Calculated properties

At the PBE level, a (001)-oriented cubic YB12 surface (Fm-3m, no. 225) (3.7 Å thick film) shows a density of states within about 0.2 eV of the Fermi level of 0.367 states/eV per atom. According to WC, a (101)-oriented tetragonal NiCoSi4 surface (P4/mmm, no. 123) (12.3 Å thick film) (remark: doubtful: it includes the strain energy of another functional's geometry) has a surface energy of 1.52 J/m2. According to r2SCAN, a neutral Pb-site vacancy (V(Pb)) in tetragonal TaTiPb2O6 (P4/mmm, no. 123) (30-atom simulation cell, with respect to the elemental phases) has a defect formation energy of -1.52 eV. At the r2SCAN level, monoclinic Pd2Pt2GeSi3 (Pm, no. 6) shows a density of states within about 0.4 eV of the Fermi level of 0.249 states/eV per atom. In experiments on bulk HfO2 (monoclinic, P21/c), the band gap is 5.7 eV. At the HSE06@PBE level, the (010) surface of monoclinic HfO2 (P21/c) (5.2 Å film) shows a calculated band gap of 3.46 eV. At the LDA level, an atomically thin sheet of monoclinic SbVSe4 (P2/m, no. 10) (1L) (remark: doubtful: it includes the strain energy of another functional's geometry) shows an energy of formation of -0.32 eV/atom. At the r2SCAN level, a (100)-oriented orthorhombic V3B4 surface (Immm, no. 71) (7.4 Å thick film) shows a density of states within about 0.2 eV of the Fermi level of 0.387 states/eV per atom. At the PW91 level, a neutral Be-site vacancy (V(Be)) in rhombohedral Be2RbBO3F2 (R32, no. 155) (36-atom simulation cell) shows a net spin moment of the cell of 2 μB and a largest spin moment on one atom of 0.234 μB.